DFT results

formula, space group, theory, calculated energy gap [eV]
RbMgSbI6, No. 149, GGA-PBEsol, 2.51